DFT (r2SCAN) run on Ti2FeIrSb2 (R3m, #160) finished: rigidity modulus = 64 GPa, E-modulus = 165 GPa